Simulation summary

| compound | system | functional | remark | result |
|---|---|---|---|---|
| interstitial H in amorphous In-Sn oxide (In:Sn = 9:1) | 153-atom sample no. 6, Fermi level at the conduction band minimum, against ½H2 | HSE06 (relaxed in HSE06) | a learned potential made the glass; not checked against measurements; includes a lasting rearrangement of the glass | energy of formation at the most favourable site as a hydroxyl group with two neighbouring trapped electrons (charge -1) 0.23 eV |
| interstitial hydrogen in amorphous indium tungsten oxide (In:W = 5:1) | N = 165 atoms, sample 6, E$_F$ − E$_{CBM}$ = 0, with respect to ½H$_2$ | HSE06 (relaxed in HSE06) | a learned potential made the glass; not checked against measurements; includes a lasting rearrangement of the glass | energy of formation at the most favourable site as a hydroxyl group with two neighbouring trapped electrons (charge -1) -0.34 eV |
| H interstitial in 3:1:2 (In:Hf:Zn) amorphous In-Hf-Zn oxide | N = 145 atoms, sample 4, E$_F$ − E$_{CBM}$ = 0, with respect to ½H$_2$ | r2SCAN | a learned potential made the glass; not checked against measurements; includes a lasting rearrangement of the glass | energy of formation at the most favourable site as a hydroxyl group with two neighbouring trapped electrons (charge -1) 0.13 eV |
| oxygen vacancy (V_O) in amorphous indium gallium zinc oxide with In:Ga:Zn = 2:1:2 | N = 161 atoms, sample 1, E$_F$ − E$_{CBM}$ = 0, with respect to ½O$_2$ | DD-PBE0 | a learned potential made the glass; not checked against measurements | formation energy of the energetically most favourable site, charge +2 2.02 eV |